{"compound": "a-InGaZnO4 model prepared by cooling at 270 K/ps", "system": "O atom (bonded to 1 In and 3 Zn; 3.91 Å from the defect) at an O vacancy holding one H (charge +1; as H on metal; the missing O was bonded to 2 In and 2 Zn; nearest metals Zn at 2.0 Å, Zn at 2.0 Å, In at 2.1 Å, Zn at 3.2 Å and Ga at 3.3 Å)", "method": "r2SCAN", "remark": "such values missed their lab check; a learned potential made the glass; includes a lasting rearrangement of the glass", "quadrupole coupling C_Q of ¹⁷O [MHz]": 3.13, "field-gradient asymmetry η": 0.82}